{"formula": "WPt3Ni", "case": "(010) film, about 14 Å thick (on the ordered crystal's own axes), with Ir for the outermost Pt", "xc": "r2SCAN meta-GGA", "D(E) averaged from about 0.2 eV below to about 0.2 eV above E_F [states/eV per atom]": 0.903}
{"formula": "RhRb₃F₆", "sg": "P3̄m1", "xc": "SevenNet-0 (machine-learned potential)", "enthalpy of formation [eV/atom]": -2.3}
{"formula": "AgLaSrSe₃", "sg": "C2/m", "case": "neutral Ag on the La site, relative to the pure elements, supercell of 36 atoms", "xc": "DFT (PBEsol)", "energy of formation [eV]": 6.1}
{"formula": "ReCa₃O₆", "sg": "P2₁/c", "xc": "r2SCAN meta-GGA", "unit-cell parameter a [Å]": 5.499, "lattice parameter b [Å]": 5.811, "c-axis lattice parameter [Å]": 9.677}
{"formula": "Pt₃Rh", "sg": "P4/mmm", "xc": "MACE-MPA-0 (machine-learned potential)", "enthalpy of formation [eV/atom]": 0.0}
{"formula": "Zn₄CdTe₅", "sg": "Cm", "case": "(010) face, 8.7 Å thin film", "xc": "HSE06 hybrid DFT", "calculated band gap [eV]": 2.6}
{"formula": "Ga₂Au₂ScY", "case": "(112̄0)-cut slab, thickness of about 9 Å, with substitution of the outermost Au by Hg", "xc": "r2SCAN meta-GGA", "D(E) averaged from about 0.2 eV below to about 0.2 eV above E_F [states/eV per atom]": 0.644}
{"formula": "InNi₂Mg", "sg": "P6₃/mmc", "case": "(101̄0) face, 11.1 Å thin film", "xc": "PET-OMat-S (machine-learned potential)", "surface energy per unit area [J/m2]": 1.5}
{"formula": "Rh2NiGe", "sg": "Fm-3m", "case": "(110) surface, 6.2 Å film", "xc": "HISS", "remark": "doubtful: the cells may be in different spin or electronic states, so their differences needn't come from the stated change", "magnetic moment per atom [μB per atom]": 0.5}
{"formula": "InZnCoZr", "sg": "F4̄3m", "case": "neutral In monovacancy, relative to the pure elements, supercell of 32 atoms", "xc": "r2SCAN meta-GGA", "energy of formation [eV]": 1.0}
{"formula": "ZnCd₄STe₄", "sg": "R3m", "xc": "DFT (PBEsol)", "electron effective mass [m₀]": 0.06}
{"formula": "Ni₂Zr₂Sb", "case": "(100)-cut slab, ca. 10 Å thick, in the ordered crystal's own setting, outermost Ni sites occupied by Cu", "xc": "DFT (PBEsol)", "D(E) averaged from about 0.2 eV below to about 0.2 eV above E_F [states/eV per atom]": 0.651}
{"formula": "In5Ga2P3As4", "sg": "Cm", "case": "neutral In vacancy (site 3 of 5), 42-atom cell, from the pure elements", "xc": "DFT (PBEsol)", "remark": "doubtful", "energy of formation [eV]": 3.6}
{"formula": "ZrSrPI", "sg": "R3m", "case": "(112̄0) face, 6.1 Å thin film", "xc": "r2SCAN meta-GGA", "surface energy per unit area [J/m2]": 0.6}
{"formula": "inverse Heusler CoFe₂Ge", "case": "(110) face, 4.0 Å thin film", "xc": "HSE06 hybrid DFT", "calculated band gap [eV]": 0.0}
{"formula": "InYSe₃", "sg": "P2₁/m", "case": "(100) face, 20.9 Å thin film", "xc": "r2SCAN meta-GGA", "conduction band minimum below the vacuum level [eV]": 3.9}
{"formula": "Ga₃Cu₂Zr₂", "sg": "P2₁/m", "case": "neutral Ga on the Zr site (9-fold site), relative to the pure elements, supercell of 28 atoms", "xc": "r²SCAN+D3(BJ)-ATM", "energy of formation [eV]": 3.2}
{"formula": "In₂Ag₇Au₃", "sg": "P2/m", "case": "Zn incorporated on the In sublattice, sublattice concentration 1/4", "xc": "HISS", "D(E) averaged from about 0.4 eV below to about 0.4 eV above E_F [states/eV per atom]": 0.224}
{"formula": "Mo₃TiSe₈", "sg": "P6̄m2", "case": "neutral native Ti interstitial, 36-atom simulation cell", "xc": "GFN1-xTB (tight binding)", "remark": "doubtful: the cells may differ in a second way, such as a distortion that only some of them made, so their differences needn't come from the stated change", "D(E) averaged from about 0.4 eV below to about 0.4 eV above E_F [states/eV per atom]": 0.703}
{"formula": "Pd₂Ti", "sg": "I4/mmm", "case": "Sn incorporated on the Ti sublattice, sublattice concentration 1/9", "xc": "DFT (PBEsol)", "D(E) averaged from about 0.4 eV below to about 0.4 eV above E_F [states/eV per atom]": 0.627}
{"formula": "ReRb₂FCl₅", "sg": "I4mm", "case": "neutral Rb monovacancy, relative to the pure elements, supercell of 36 atoms", "xc": "HSE06 hybrid DFT", "remark": "doubtful: it includes the strain energy of another functional's geometry", "energy of formation [eV]": 4.9}
{"formula": "Ni₄Co₃W", "sg": "I4/mmm", "case": "Mn incorporated on the Co sublattice (next to 4 Co and 8 Ni), sublattice concentration 1/12", "xc": "r²SCAN+rVV10", "D(E) averaged from about 0.4 eV below to about 0.4 eV above E_F [states/eV per atom]": 0.784, "spin polarization ratio near the Fermi energy [%]": -38.27, "total spin magnetic moment of the cell [μB]": 28.25, "highest spin moment of any atom [μB]": 3.750}
{"formula": "YCa₃", "sg": "P4/nmm", "case": "neutral Y monovacancy, Ca-rich limit, 32-atom supercell", "xc": "r²SCAN+SOC", "remark": "doubtful: it includes the strain energy of another functional's geometry", "energy of formation [eV]": 2.0}
{"formula": "YGeBi", "sg": "Cmcm", "xc": "vdW-DF-cx", "D(E) averaged from about 0.2 eV below to about 0.2 eV above E_F [states/eV per atom]": 0.384}